Hf3CuAu2Zn3 in P-62m was studied in r2SCAN, where its bare Drude plasma energy equals 3.05 eV, its minimum unscreened plasma energy over polarizations equals 0.90 eV, its lowest plasmon excitation energy equals 13.81 eV, its localised surface plasmon Q factor (−ε_1/ε_2) for 633 nm light equals 0.04, its absorptance averaged over the solar spectrum in the opaque limit equals 43 % and its luminous transmittance of a 10 nm thick film equals 22 %.